Calculated properties

Compound; Space group; Case; Method; Remark; Highest Γ-point phonon frequency [1/cm]
ordered In₂P₀.₅Sb₀.₅Bi; No. 82; -; PET-OMAD-S (machine-learned potential); without LO-TO splitting; 289
YI3; P63/m; -; r²SCAN; without LO-TO splitting; 180
Ca₂MgGeN; No. 123; -; SevenNet-l3i5 (machine-learned potential); without LO-TO splitting; 560
UCo₂Ge₂; No. 139; +2.4% biaxial strain in the (001) plane, other dimensions held; GGA-PBEsol; without LO-TO splitting; 282